{"formula": "unmodified copper (100)", "case": "ordered monolayer of the sulfonic acid C18H38O3S (R-SO3H → RSO3* + ½ H2, R = octadecyl), packing density 5.26 molecules/nm², 2 per supercell", "xc": "BEEF-vdW on rev-vdW-DF2 geometries", "remark": "not checked against measurements", "energy change per molecule on reaction of the gas with the uncoated surface (negative if energy is released) [eV]": -1.84, "work function of the unfunctionalized surface [eV]": 4.74}